Calculated properties

Ca2SeF2 in #164; HSE06; theoretical direct gap Eg,dir: 3.855 eV; shear modulus (VRH average): 36.14 GPa; E_Hill: 90.74 GPa; single-crystal elastic constant C11: 96.13 GPa; single-crystal elastic constant C12: 34.06 GPa; single-crystal elastic constant C13: 44.65 GPa
ordered Cd0.25Hg0.5Zn0.25Te in #82, under biaxial strain of +1.6% in the (001) plane; HSE06; theoretical direct gap Eg,dir: 0.702 eV; energy relative to the unstrained structure: 2.345 meV atom⁻¹; mean biaxial stress (tension positive): 0.727 GPa
YInTi2O7 in #74; r2SCAN; theoretical direct gap Eg,dir: 2.061 eV
C4H6O2 in #43, external pressure of 4 GPa; HSEsol; theoretical direct gap Eg,dir: 6.213 eV
Pb2Nb2O7 in #12; DD-PBE0; theoretical direct gap Eg,dir: 4.303 eV
ordered SnSe0.5Te0.5 in #31; r2SCAN+rVV10; theoretical direct gap Eg,dir: 0.973 eV
SnSe2 in R-3m, +3% uniaxial strain along [11-20], other dimensions held; HSE06+D3; theoretical direct gap Eg,dir: 1.412 eV; energy relative to the unstrained structure: 7.382 meV atom⁻¹; uniaxial normal stress (compression negative): 2.827 GPa; vs experimental value: unstrained SnSe2 (CdI2 type, P-3m1): smallest direct gap 1.62 eV (single crystal, 300 K, forbidden direct transitions, optical absorption edge)
Sb3GaN4 in #156; HSE06; theoretical direct gap Eg,dir: 1.319 eV
CaZrPb2O6 in #216; SCAN; theoretical direct gap Eg,dir: 2.900 eV
Ba2PH in #129; r2SCANh; theoretical direct gap Eg,dir: 1.453 eV
Ba3P2O2Te6 in #164; TPSSh; theoretical direct gap Eg,dir: 0.388 eV
C2H4N4 in P21/c, at 1.5 GPa; HSEsol; theoretical direct gap Eg,dir: 6.163 eV; hole effective mass mh* harmonically averaged over directions: 7.226 mₑ